First-principles data

According to r²SCAN, the Zr_Al defect in corundum (Al₂O₃) (charge state +1) (remark: such values missed their lab check, which had only other elements) has an initial-state Al 2p core-level shift (CLS) in binding energy vs. pristine bulk, mean over 4 atoms 2.9 Å from the defect centre of 0.51 eV and an initial-state Al 2p core-level shift (CLS) in binding energy vs. pristine bulk, mean over 2 atoms 3.2 Å from the defect centre of 0.39 eV.